Q: What does PBEsol ΔSCF on r²SCAN+rVV10 geometries give for a surface Hf atom (bonded to 6 O, and to O of the adsorbate; 3.0 Å below the adsorbate-free surface's top heavy atom) beside the adsorbed product of the step O-AlMe2* + H2O → O-AlMe(OH)* + CH4 (earlier: AlMe3 monomer binds at O-H and loses Me as CH4) on amorphous HfO2 with 6.7 OH per nm² (coverage 0.84 per nm²) (remark: its lab check passed, but had no case like this; one small patch, and a learned potential made the glass; the product may have lower forms; less sure for a transition metal in a compound)?
A: The Hf 4f7/2 core-level shift with respect to the substrate line is 0.45 eV.